zinc-blende GeSi (space group F-43m), interstitial C by HSE => distance from the C atom to its nearest neighbour, Si (charge +1) 1.82 Å, distance from the C atom to its nearest neighbour, Si (charge 0) 1.77 Å, distance from the C atom to its nearest neighbour, Si (charge -1) 1.77 Å